Simulation summary

C16H13BrFN3O2S [P-1]
functional: r2SCAN+SOC
Eg (r2SCAN+SOC): 2.25 eV

C13H13NO6 [P-1, No. 2]
functional: r2SCAN+rVV10
n(C 2p) per atom summed over filled states: 2.7
occupied C 2p band centre relative to the VBM: -4.86 eV
n(H 1s) per atom summed over filled states: 0.7
occupied H 1s band centre relative to the VBM: -5.18 eV
n(O 2p) per atom summed over filled states: 4.4
occupied O 2p band centre relative to the VBM: -3.61 eV

Pt6AgZn [P4/mmm, No. 123]
functional: r2SCAN meta-GGA
heat of formation: -0.18 eV per atom

TiVGa [P4/nmm, No. 129]
functional: r2SCAN meta-GGA
unscreened free-carrier plasma energy ħω_p: 3.55 eV
minimum principal-axis bare plasma energy ħω_p,min: 1.99 eV
lowest plasmon frequency: 18.14 eV
total solar absorptance of an opaque surface: 44 %
T_vis of a 10 nm film: 19 %
spectral width of the indefinite-permittivity range: 0.01 eV

V3Mn [Pm-3n, No. 223]
functional: r2SCAN meta-GGA
ε1 at 633 nm: -10
dielectric loss factor ε″ at 633 nm wavelength: 31

C13H14N4S [Pc, No. 7]
functional: r2SCAN+SOC
spin-orbit-induced spin splitting in the valence band: 5 meV
VB spin-splitting coefficient α: 0.05 eV Å
spin-splitting energy ΔE (CB): 0.00 meV

NbMn2Pd9 [P4/mmm, No. 123]
functional: r2SCAN meta-GGA
elastic constant C11: 228 GPa
elastic constant C12: 157 GPa
elastic constant C13: 144 GPa
elastic constant C33: 222 GPa
elastic constant C44: 97.2 GPa
elastic constant C66: 99.8 GPa

C20H30F6FeP [C2/m, No. 12]
functional: r2SCAN+rVV10
calculated band-gap energy: 1.32 eV

SmNi2B2 [C2/c]
functional: r2SCAN meta-GGA
g(EF): 0.44 per eV per atom

TaV3Se8 [P-6m2]
functional: r2SCAN+rVV10
volume per atom: 21.0 A^3/atom

Cr3C [Pnma, No. 62]
functional: r2SCAN meta-GGA
intraband plasma frequency: 2.46 eV
rms band velocity at the Fermi level: 1.98 ×10⁵ m/s
ρ0λ product: 17.3 ×10⁻¹⁶ Ω m²
smallest principal plasma frequency: 2.22 eV
highest plasma frequency ωp in any direction: 2.66 eV
ρλ product along the best axis: 15.4 ×10⁻¹⁶ Ω m²

Fe2TaSn [Fm-3m, No. 225]
functional: r2SCAN meta-GGA
intraband plasma frequency: 3.57 eV
rms band velocity at the Fermi level: 4.84 ×10⁵ m/s
ρ0λ product: 19.8 ×10⁻¹⁶ Ω m²

Y2Ga [I4/mcm, No. 140]
functional: r2SCAN meta-GGA
imaginary part of the interband dielectric function at 3 eV: 7.2
imaginary part of the interband dielectric function at 5 eV: 8.3

YNi4Ge2 [P42/mnm]
functional: r2SCAN meta-GGA
volume per atom: 13.9 A^3/atom

SrZn2 [Imma, No. 74]
functional: r2SCAN meta-GGA
imaginary part of the interband dielectric function at 0.5 eV: 80
imaginary part of the interband dielectric function at 0.75 eV: 55
imaginary part of the interband dielectric function at 1 eV: 31
imaginary part of the interband dielectric function at 1.25 eV: 21
imaginary part of the interband dielectric function at 1.5 eV: 17
imaginary part of the interband dielectric function at 2 eV: 22

HfMn2Al5 [I4/mmm, No. 139]
functional: r2SCAN meta-GGA
Mn spin moment magnitude (with SOC): 2.94 μ_B
total spin moment M_spin with spin–orbit coupling (SOC): 5.61 μB per formula unit

SrMgAl [C2/m, No. 12]
functional: r2SCAN meta-GGA
elastic constant C44: 31.3 GPa
elastic constant C55: 17.7 GPa
elastic constant C66: 22.2 GPa
elastic constant C15: -5.8 GPa
elastic constant C25: 8.4 GPa
elastic constant C35: -8.5 GPa

Sc6Ni2Rh [Immm, No. 71]
functional: r2SCAN meta-GGA
maximum ρλ over the transport axes: 29.0 ×10⁻¹⁶ Ω m²

Sc5Pt2 [Ibam, No. 72]
functional: r2SCAN meta-GGA
D(EF) with spin-orbit interaction: 0.93 per eV per atom
E_coh (SOC): 5.21 eV per atom

Ba4SiBr4 [C2/m]
functional: r2SCAN+rVV10
heat of formation: -1.86 eV per atom

Co2ZnSn4 [R-3m]
functional: r2SCAN meta-GGA
volume per atom: 19.1 A^3/atom

La5AgGa4 [P4/mmm]
functional: r2SCAN meta-GGA
average atomic basin volume of lanthanum from Bader analysis: 24.9 Å^3
average atomic basin volume of silver from Bader analysis: 30.2 Å^3
average atomic basin volume of gallium from Bader analysis: 28.9 Å^3

LaAlO3 [Imma, No. 74]
functional: r2SCAN meta-GGA
hole eff. mass (b direction): 1.6 m_0
mh* (∥ a): 1.7 m_0
hole mass parallel to the c-axis: 1.9 m_0

SrAu4Sn [F-43m, No. 216]
functional: r2SCAN meta-GGA
smallest gold–gold separation d_min: 2.83 angstrom
dNN(Au–Sn): 3.32 angstrom
dNN(Sr–Au): 3.32 angstrom

Cs2Te2O5 [Pbca, No. 61]
functional: r2SCAN meta-GGA
r2SCAN band gap before spin-orbit correction: 3.14 eV

V2P4S13 [P-1]
functional: r2SCAN+rVV10 shifted to the HSE06 gap
long-wavelength refractive index: 2.30
ε∞: 5.28
n at 589 nm: 2.44
zero-frequency electronic birefringence Δn(0): 0.237
birefringence at a wavelength of 589 nm: 0.336
threshold energy for direct absorption of 1 per micrometer: 2.40 eV

Ag6ZnAl [P-6m2]
functional: r2SCAN meta-GGA
heat of formation: -0.02 eV per atom

BaRh2Ga2 [Fddd, No. 70]
functional: r2SCAN meta-GGA
reflectance at 450 nm: 45 %
reflectance at 550 nm: 53 %
reflectance at 633 nm: 54 %
reflectance at 650 nm: 54 %

AlTi4Se4S4 [F-43m, No. 216]
functional: r2SCAN meta-GGA
B/G: 1.89
speed of longitudinal sound waves: 5.07 km s⁻¹
transverse sound velocity: 2.83 km s⁻¹
average speed of sound: 3.15 km s⁻¹
Debye temperature (ΘD): 338 K
minimal lattice thermal conductivity (k_min): 0.77 W m⁻¹ K⁻¹

BaGeP [P2_1/m, No. 11]
functional: r2SCAN+rVV10
Ge NQCC (absolute value): 64.2 MHz
maximum germanium nuclear quadrupole resonance (NQR) frequency: 10.7 MHz
P-site Vzz: 5.32 ×10²¹ V/m²
(Vxx − Vyy)/Vzz at the P site: 0.85

Y4HfIr5 [P4/mmm, No. 123]
functional: r2SCAN meta-GGA
CIE 1976 lightness: 76
colour parameter a*: 4
b*: 20
colour coordinate C* (CIELAB): 20

BaBe2MnCl8 [R-3, No. 148]
functional: r2SCAN+U
basal-plane hole effective mass: 3.0 m_0
hole mass parallel to the c-axis: 7.9 m_0